DFT results

Q: What does HSE06+D3 give for Ca2Al2S5 (P-3m1, trigonal) (constrained to the Ca2Al2Se5 lattice)?
A: The theoretical bandgap is 2.26 eV.

Task: estimate the HSE06 result for Mn5B2 (C2/c) (+3% uniaxial strain along [010]).
Answer: theoretical bandgap 0.00 eV